First-principles data

We ran r2SCAN on Cu2Sb [P4/nmm] and found that its share of sunlight that a flat surface absorbs is 37 %, its plasmonic quality −ε1/ε2 at 633 nm is 0.00 and its reflectance at 633 nm is 41 %.